compound; symmetry; method; result
VRh4Ga3; P4/mmm; r²SCAN; "V_zz at the Rh nucleus 1.57 ×10²¹ V/m²; η_Q(Rh) 0.67"
Ta2Nb5Ru; Pbam; r²SCAN; "V_zz at the Ta nucleus 5.14 ×10²¹ V/m²; η_Q(Ta) 0.02; unsigned quadrupole coupling constant (QCC) of Ta 394 MHz; position of the highest-frequency peak in the tantalum NQR spectrum 84.4 MHz; V_zz at the Ru nucleus 7.54 ×10²¹ V/m²; η_Q(Ru) 0.07"